IGZO (P2/m, No. 10), nitrogen–zinc defect pair (N(O)–Zn(Ga)), Ga and Zn ordered in rows, charge +1, spin 1/2, on the O site with 2 Ga and 2 Zn at a mean 1.99 Å, about Cs symmetry, nucleus: In with 5 O at 2.10 to 2.17 Å, 4.1 Å from the atom with the most spin, mean of 2 alike by DD-PBE0 on HSE06 geometries (remark: this charge is never the stable one) => e²Qq/h of ¹¹⁵In 270 MHz, integrated spin magnetization in the atom's Voronoi volume 0.001 electrons
bixbyite indium sesquioxide (Ia-3, No. 206), nitrogen–hydrogen defect pair (N(O)–H(i)), charge +1, spin 1/2, about C1 symmetry, nucleus: In with 5 O at 2.14 to 2.32 Å and 1 N at 2.15 Å, 2.15 Å from the atom with the most spin by r2SCAN on HSE06 geometries (remark: this charge is never the stable one; the sign means little, as η is near 1) => e²Qq/h of ¹¹⁵In -212 MHz